First-principles data

We ran DFT-LDA on GaSeS (Pmna) (remark: doubtful: it includes the strain energy of another functional's geometry) and found that its E_f is -0.48 eV per atom.
When Ba2 F2 Te2 Zn1 (P-4m2, No. 115) is calculated with GGA-PBEsol, the E_f is -2.30 eV per atom.
When Ag2GaO4 (I41/a) is calculated with r2SCAN meta-GGA, the E_f is -0.63 eV per atom.
We ran GGA-PBEsol on Ba2 Cl2 Mg1 S2 (I4/mmm, No. 139) and found that its E_f is -2.12 eV per atom.
When PbSn₅Se₆ (lead tin selenide) (C2/m, No. 12) is calculated with HSE06 hybrid DFT, the E_f is -0.43 eV per atom.
We ran GGA-PBEsol on As1 O8 Sr3 V1 (R3m, No. 160) and found that its E_f is -2.65 eV per atom.
We ran DFT-LDA on WPt (Amm2) (remark: doubtful: it includes the strain energy of another functional's geometry) and found that its E_f is -0.21 eV per atom.
We ran r2SCAN-L on MgZrIrNi intermetallic (F-43m, No. 216) and found that its E_f is -0.59 eV per atom.
When Nb₂CdC (niobium cadmium carbide) (P6₃/mmc, No. 194) is calculated with r2SCAN meta-GGA, the E_f is -0.43 eV per atom.
We ran rSCAN on ordered Zr₀.₅Ti₁.₅N (Amm2, No. 38) (remark: doubtful: it includes the strain energy of another functional's geometry) and found that its E_f is -1.43 eV per atom.
We ran GGA-PBEsol on SrYZn₂Ga₂ intermetallic (P-3m1, No. 164) and found that its E_f is -0.52 eV per atom.
When SrPdCd4 (F-43m) is calculated with WC, the E_f is -0.28 eV per atom.